| Crystal | Symmetry | System | Theory | Remark | Result |
|---|---|---|---|---|---|
| Ni2Si (dinickel silicide) | Pnma | Al_Ni defect, lowest-energy inequivalent site, rich limits bounded by the elemental phases or spontaneous vacancy formation, competing compounds not considered | optB86b-vdW on r2SCAN geometries | not checked against measurements | Al impurity formation energy in the Ni-rich limit, referenced to bulk Al 0.85 eV; Al impurity formation energy in the Si-rich limit, referenced to bulk Al 0.04 eV |
| CoSi2 (cobalt disilicide) | Fm-3m | F_i defect, lowest-energy site, F referenced to HF with H2 as by-product | r2SCAN+rVV10 on rescaled r2SCAN geometries | not checked against measurements | solution energy without ZPE correction 2.02 eV; energy of dissolution (r2SCAN ZPVE included) 1.95 eV |